DFT results

1. LaScAl₄ (R-3m): r²SCAN colour CIELAB (L*) 82, colour CIELAB (a*) 1, colour CIELAB (b*) 4, colour CIELAB (C*) 4
2. VMoS4 (P-6m2): r²SCAN+rVV10 colour CIELAB (L*) 69, colour CIELAB (a*) 1, colour CIELAB (b*) -2, colour CIELAB (C*) 2
3. MoIr₅Ga₄ (P4/mmm): r²SCAN colour CIELAB (L*) 77, colour CIELAB (a*) 5, colour CIELAB (b*) 3, colour CIELAB (C*) 5
4. Zr₃Pt₃In₂Al (Amm2): r²SCAN colour CIELAB (L*) 80, colour CIELAB (a*) -1, colour CIELAB (b*) 6, colour CIELAB (C*) 6
5. La₂NiAl₆Si₄ (R-3m): r²SCAN colour CIELAB (L*) 74, colour CIELAB (a*) 2, colour CIELAB (b*) -1, colour CIELAB (C*) 3
6. Ag3Au7Zn2 (P2/m): r²SCAN colour CIELAB (L*) 89, colour CIELAB (a*) 1, colour CIELAB (b*) 14, colour CIELAB (C*) 14
7. Pd₂PtZn₂ (Cmmm): r²SCAN colour CIELAB (L*) 80, colour CIELAB (a*) 0.00, colour CIELAB (b*) 5, colour CIELAB (C*) 5
8. La₂Rh₃PdSi₄ (P-4m2): r²SCAN colour CIELAB (L*) 73, colour CIELAB (a*) 6, colour CIELAB (b*) 6, colour CIELAB (C*) 9
9. ScPd₂ZnGa₂ (P-3m1): r²SCAN colour CIELAB (L*) 79, colour CIELAB (a*) 9, colour CIELAB (b*) 13, colour CIELAB (C*) 16
10. Au₂Bi (I4/mmm): r²SCAN colour CIELAB (L*) 90, colour CIELAB (a*) -3, colour CIELAB (b*) 4, colour CIELAB (C*) 5
11. Y₂Pd₆Si (R-3m): r²SCAN colour CIELAB (L*) 80, colour CIELAB (a*) -3, colour CIELAB (b*) 4, colour CIELAB (C*) 5
12. antiperovskite Fe3RhN (Pm-3m): r²SCAN colour CIELAB (L*) 76, colour CIELAB (a*) -2, colour CIELAB (b*) -2, colour CIELAB (C*) 3
13. Sr₃Pd₂Au₃ (Cmcm): r²SCAN colour CIELAB (L*) 71, colour CIELAB (a*) 3, colour CIELAB (b*) 2, colour CIELAB (C*) 4
14. Ti5GaSb3 (P63/mcm): r²SCAN colour CIELAB (L*) 75, colour CIELAB (a*) 0.00, colour CIELAB (b*) 4, colour CIELAB (C*) 4
15. HfNi5B2 (Immm): r²SCAN colour CIELAB (L*) 83, colour CIELAB (a*) -1, colour CIELAB (b*) 3, colour CIELAB (C*) 3
16. Ag₃Au₃Ga₂ (Cmcm): r²SCAN colour CIELAB (L*) 91, colour CIELAB (a*) -1, colour CIELAB (b*) 11, colour CIELAB (C*) 11
17. ScZnGa (P6₃/mmc): r²SCAN colour CIELAB (L*) 73, colour CIELAB (a*) 1, colour CIELAB (b*) 5, colour CIELAB (C*) 5
18. ScTaPd14 (P4/mmm): r²SCAN colour CIELAB (L*) 83, colour CIELAB (a*) 0.00, colour CIELAB (b*) 2, colour CIELAB (C*) 2
19. NiAu₂Zn₄ (I4/mmm): r²SCAN colour CIELAB (L*) 84, colour CIELAB (a*) 1, colour CIELAB (b*) 6, colour CIELAB (C*) 6
20. SrRh2Si2 (Fddd): r²SCAN colour CIELAB (L*) 69, colour CIELAB (a*) -1, colour CIELAB (b*) 1, colour CIELAB (C*) 2
21. Ba₂Ag₅Zn₄ (C2/m): r²SCAN colour CIELAB (L*) 84, colour CIELAB (a*) 0.00, colour CIELAB (b*) 4, colour CIELAB (C*) 4
22. cubic NaMn₇O₁₂: r²SCAN+U colour CIELAB (L*) 50, colour CIELAB (a*) 5, colour CIELAB (b*) -3, colour CIELAB (C*) 6
23. Zn₃Ga₂Al (P6₃/mmc): r²SCAN colour CIELAB (L*) 97, colour CIELAB (a*) 0.00, colour CIELAB (b*) 1, colour CIELAB (C*) 1
24. ScNbGa (P4/nmm): r²SCAN colour CIELAB (L*) 79, colour CIELAB (a*) -2, colour CIELAB (b*) 4, colour CIELAB (C*) 5